Computed values

## m-ZrO2, O-O pair (O_{i}–O_{i}), charge +1, spin 1/2, about C1 symmetry, nucleus: Zr with 8 O at 2.10 to 2.28 Å, 2.22 Å from the atom with the most spin
HSE results
remark: the isotropic part is numerically unsure by about 3 MHz; the isotropic part lacks core polarization
isotropic ⁹¹Zr hyperfine coupling a: 8.39 MHz